First-principles data

Within transition-state theory on rev-vdW-DF2//r2SCAN+rVV10, the reaction Mo(NtBu)2(NMe2)2 → Mo(NtBu)(NMe2)2* + NtBu* (Mo(NtBu)2(NMe2)2 = bis(tert-butylimido)bis(dimethylamido)molybdenum) at a full inhibitor layer of 3-hexyne (bound by hexyne → C6H9* + ½ H2; 3.3 per nm²) on bare Mo(110) surface (supercell area 1.54 nm², p_gas = 10 Pa) (remark: not checked against measurements; from a constrained structure, not a true saddle; its electronic state is in doubt; with estimated vibrations) is found to have a log10 of the rate constant of the reaction from the adsorbed state in s⁻¹ (250 °C) of -50.9. The reaction [C7H5O2]* + Ru(tmm)(CO)3 → [C7H5O2]Ru(tmm)(CO)2* + CO (Ru(tmm)(CO)3 = tricarbonyl(trimethylenemethane)ruthenium) at a full inhibitor layer of benzoic acid (bound by PhCOOH + NH2* → C7H5O2* + NH3; 4.3 per nm²) on NH2/NH-terminated amorphous Si3N4 (4.3 NH2/nm², 4.3 NH/nm²) (supercell area 1.16 nm², p_gas = 10 Pa) was studied in transition-state theory on optB88-vdW//r2SCAN+rVV10 (remark: not checked against measurements; from a constrained structure, not a true saddle; its edge-sharing tetrahedra may be unusually reactive; one patch of a glass that a learned potential made; the slab has a lower form; with estimated vibrations), where its log10 of the rate constant of the reaction from the adsorbed state in s⁻¹ (250 °C) equals -39.5. The reaction MoCl5 → MoCl4* + Cl* at a full inhibitor layer of butylphosphonic acid (bound by BuPO3H2 + OH* → PC4H10O3* + H2O; 5.4 per nm²), less one molecule per cell, on amorphous Al2O3 with 7.2 OH per nm² (1.11 nm² cell, gas at 10 Pa) was studied in transition-state theory on optB88-vdW//r2SCAN+rVV10 (remark: not checked against measurements; an unconfirmed saddle; one patch of a glass that a learned potential made; the reference layer relaxed to a lower form; the slab has a lower form; with estimated vibrations), where its log10 of the rate constant of the reaction from the adsorbed state in s⁻¹ (400 °C) equals -2.7. Within transition-state theory on HSE06-D3(BJ)//r2SCAN+rVV10, the reaction AsH3 → AsH2* + H* (opening one of the surface's Si-O bonds) on amorphous SiO2 after drying, with exposed, strained Si and a free OH coverage of 1.4 per nm² (supercell area 1.45 nm², p_gas = 10 Pa) (remark: r2SCAN+rVV10 missed its lab check on sticking probabilities; one patch of a glass that a learned potential made; the slab has a lower form; with estimated vibrations) is found to have a log10 of the rate constant of the reaction from the adsorbed state in s⁻¹ (250 °C) of -0.9. Within transition-state theory on rev-vdW-DF2//r2SCAN+rVV10, the reaction aniline → NHPh* + H* (by N-H scission) on hydroxylated monoclinic HfO2(-111) slab with a terminal OH density of 2.3 nm⁻² and a bridging OH density of 2.3 nm⁻² (supercell area 1.31 nm², p_gas = 10 Pa) (remark: this method missed its lab check on sticking probabilities; the adsorbed and transition states count from slightly different forms of the surface; the reference surface relaxed to a lower form; the surface rearranged as it relaxed; with estimated vibrations) is found to have a log10 of the rate constant of the reaction from the adsorbed state in s⁻¹ (250 °C) of 5.4. The reaction toluidine → C7H8N* + H* (by N-H scission, with the H going to the surface's N; toluidine = p-toluidine) on clean TiN(100) (supercell area 1.16 nm², p_gas = 10 Pa) was studied in transition-state theory on optB88-vdW//r2SCAN+rVV10 (remark: r2SCAN+rVV10 missed its lab check on sticking probabilities; with estimated vibrations), where its log10 of the rate constant of the reaction from the adsorbed state in s⁻¹ (250 °C) equals 5.4. The reaction Ru(tmm)(CO)3 → Ru(tmm)(CO)3* (between the inhibitors; Ru(tmm)(CO)3 = tricarbonyl(trimethylenemethane)ruthenium) at a full inhibitor layer of pivalic acid (bound by tBuCOOH → C5H9O2* + ½ H2; 3.8 per nm²), less one molecule per cell, on bare Ru(0001) surface (supercell area 1.57 nm², p_gas = 10 Pa) was studied in transition-state theory on optB88-vdW//r2SCAN+rVV10 (remark: not checked against measurements; from a constrained structure, not a true saddle; the inhibitors move aside, over an unknown barrier; the top may be a constrained point on the way into the layer; with estimated vibrations), where its log10 of the rate constant of the reaction from the adsorbed state in s⁻¹ (250 °C) equals 5.2. The reaction Ru(EtCp)2 → C14H17Ru* + H* (by C-H scission; Ru(EtCp)2 = bis(ethylcyclopentadienyl)ruthenium) at a full inhibitor layer of 1-octanethiol (bound by OctSH → C8H17S* + ½ H2; 6.1 per nm²), less one molecule per cell, on bare Cu(111) surface (supercell area 1.48 nm², p_gas = 10 Pa) was studied in transition-state theory on rev-vdW-DF2//r2SCAN+rVV10 (remark: not checked against measurements; a structure isn't fully relaxed; from a constrained structure, not a true saddle; with estimated vibrations), where its log10 of the rate constant of the reaction from the adsorbed state in s⁻¹ (250 °C) equals -24.8. The reaction EtSH → C2H5S* + H* (by C-H scission; EtSH = ethanethiol) on bare W(110) surface (supercell area 1.13 nm², p_gas = 10 Pa) was studied in transition-state theory on rev-vdW-DF2//r2SCAN+rVV10 (remark: this method missed its lab check on sticking probabilities; with estimated vibrations), where its log10 of the rate constant of the reaction from the adsorbed state in s⁻¹ (250 °C) equals 7.1.